{"compound": "Zr2Nb4C3N3", "space_group": "#156", "system": "+1.2% biaxial strain parallel to (10-10)", "method": "DFT (PBE)", "density of states within about 0.4 eV of the Fermi level [states/eV per atom]": 0.312, "energy relative to the unstrained cell [meV/atom]": 5.657, "mean in-plane stress, positive in tension [GPa]": 6.760}
{"compound": "TiMo3Ge8", "space_group": "#6", "method": "AM05", "density of states within about 0.4 eV of the Fermi level [states/eV per atom]": 0.365}
{"compound": "Mo5Ge3", "space_group": "P63/mcm", "method": "DFT (PBE)", "density of states within about 0.4 eV of the Fermi level [states/eV per atom]": 0.870}
{"compound": "Ge2SbGaTe5", "space_group": "#156", "system": "P3m1 ordering, 20% unlike pairs", "method": "rVV10", "density of states within about 0.4 eV of the Fermi level [states/eV per atom]": 0.397}
{"compound": "Ru2CoNi2Si10", "space_group": "#160", "system": "at 12 gigapascals", "method": "DFT-LDA", "density of states within about 0.4 eV of the Fermi level [states/eV per atom]": 0.311}
{"compound": "Pb3HfNb2O9", "space_group": "#65", "system": "under biaxial strain of +2.4% in the (001) plane, other dimensions fixed", "method": "DFT (PBE)", "density of states within about 0.4 eV of the Fermi level [states/eV per atom]": 0.316, "mean in-plane stress, positive in tension [GPa]": 8.318}
{"compound": "LuCu6Al6", "space_group": "Immm", "method": "DFT (PBE)", "density of states within about 0.4 eV of the Fermi level [states/eV per atom]": 0.280}
{"compound": "Zr2TiMoS8", "space_group": "#10", "system": "uniaxially strained by +2% along [100]", "method": "rev-vdW-DF2", "density of states within about 0.4 eV of the Fermi level [states/eV per atom]": 0.412, "energy relative to the unstrained cell [meV/atom]": 3.199, "uniaxial stress, positive in tension [GPa]": 2.619}
{"compound": "Nb2CN", "space_group": "#44", "method": "revPBE", "density of states within about 0.4 eV of the Fermi level [states/eV per atom]": 0.432}
{"compound": "La3Ti2AlO9", "space_group": "P4/mmm", "system": "at 16 GPa", "method": "DFT-LDA", "density of states within about 0.4 eV of the Fermi level [states/eV per atom]": 0.252}
{"compound": "HfTaFe4", "space_group": "P63mc", "method": "DFT (PBE)", "density of states within about 0.4 eV of the Fermi level [states/eV per atom]": 1.122, "spin polarisation near the Fermi level [%]": -11.17, "largest spin moment on one atom [μB]": 1.615}
{"compound": "HfZrTi2W8", "space_group": "#156", "method": "DFT-LDA", "density of states within about 0.4 eV of the Fermi level [states/eV per atom]": 0.601}